{"formula": "Be3ZnPo4", "sg": "R3m", "xc": "DFT (r2SCAN)", "optical permittivity ε_opt": 9.00, "lowest optical phonon frequency ω_opt(Γ) [cm⁻¹]": 32, "highest phonon frequency at Γ with the non-analytical term correction [cm⁻¹]": 458, "1/ε_∞ − 1/ε_0": 0.0190}
{"formula": "Li3Sc3Ge2As", "sg": "P-62m", "xc": "DFT (r2SCAN)", "remark": "the magnetic order is undecided", "maximum atomic magnetic moment μ_max [μ_B]": 0.14, "net magnetization [T]": 0.05, "absolute DOS spin polarization at E_F [%]": 68, "E(lowest non-FM order) − E(FM) [meV per magnetic atom]": 3}
{"formula": "SrZnVO4(OH)", "sg": "P2_12_12_1", "xc": "r2SCAN+rVV10", "pressure derivative of the average refractive index (dn/dP) [10⁻³ per GPa]": 6.82, "maximum stress-optic coefficient [per TPa]": 4.33, "max. AOFM for longitudinal acoustic waves [10⁻¹⁵ s³/kg]": 3.10, "maximum n⁷p²/(ρv) for Brillouin scattering [10⁻⁹ m² s/kg]": 174.6}
{"formula": "MgAlSiN3", "sg": "Cc", "xc": "DFT (r2SCAN)", "remark": "without LO-TO splitting", "ω_max(Γ) [cm⁻¹]": 903}
{"formula": "Cs2Se3", "sg": "Cmc2_1", "xc": "DFT (r2SCAN)", "magnetization M [μB/atom]": 0.00}
{"formula": "Ba2MgCl6", "sg": "Fm-3m", "xc": "r2SCAN+rVV10", "formation energy from the elements [eV per atom]": -2.71}
{"formula": "Na2NiTe2", "sg": "Cmc21", "xc": "DFT (r2SCAN)", "crystal density [g cm⁻³]": 4.55, "energy relative to the most stable decomposition products [meV atom⁻¹]": 84, "cohesion energy [eV per atom]": 2.94}
{"formula": "Zn(OH)Br", "sg": "P2_12_12_1", "xc": "r2SCAN+rVV10", "average volume per atom [A^3/atom]": 17.9}